DFT results

Al diffusion along the Σ5 (001) twist grain boundary in bcc Mo by DFT (r2SCAN) (remark: this method missed its lab check) => ΔE for moving the solute from its most stable bulk Mo site to the segregation site (negative = downhill) -0.28 eV